Ba₆Se₄S in C2/m | DFT-HSE06 (remark: doubtful: it includes the strain energy of another functional's geometry) | enthalpy of mixing ΔH_mix from the C2/m end members Ba₆S₅ and Ba₆Se₅: 2.719 meV atom⁻¹
Ba₆Se₃S₂ in C2 | B3LYP (remark: doubtful: it includes the strain energy of another functional's geometry) | enthalpy of mixing ΔH_mix from the C2/m end members Ba₆S₅ and Ba₆Se₅: 4.563 meV atom⁻¹
Ba₆SeS₄ in C2/m | B3LYP (remark: doubtful: it includes the strain energy of another functional's geometry) | enthalpy of mixing ΔH_mix from the C2/m end members Ba₆S₅ and Ba₆Se₅: 3.155 meV atom⁻¹